Computed values

crystal, symmetry, case, method, result
AsIn₃SSe₂, Pmn2₁, "(100) face, 6.2 Å film", DFT-r2SCAN, IP 5.75 eV
CuIr₅MoW₅, Pm, "V(W)[0] (site 1 of 5), 24-atom cell", DFT-r2SCAN, mean radial displacement of the defect's first coordination shell (positive outward) -0.021 angstrom; maximum atomic displacement in the host lattice 0.114 angstrom
Br₃CaTl, -, "In(Ca) in a sheet, 1 in 6", DFT-HSE06, theoretical largest energy gap near the Fermi level 1.989 eV; theoretical energy gap between occupied and unoccupied states 0.890 eV; net spin magnetization integrated over the cell 1 Bohr magnetons; largest on-site spin moment 0.392 Bohr magnetons
Al₂Se₆Zn₃, R3, "Bi(Se) (site 1 of 4), 1 in 24", PBEsol+U, net spin magnetization integrated over the cell 0.978 Bohr magnetons; largest on-site spin moment 0.331 Bohr magnetons